Computed values

Ca3AlSb3 in Pnma by DFT-HSE06 => calculated E_g^dir 0.75 eV; vs lab value: band gap 0.65 eV
CsTeF5 in Pnma by DFT-HSE06 => calculated E_g^dir 6.36 eV
Sc6WO12 in R-3 by DFT-HSE06 => calculated E_g^dir 4.84 eV, calculated E_g^SOC 4.61 eV
PrInTe2 in R-3m by DFT-HSE06 (remark: 4f levels left out) => calculated E_g^dir 1.14 eV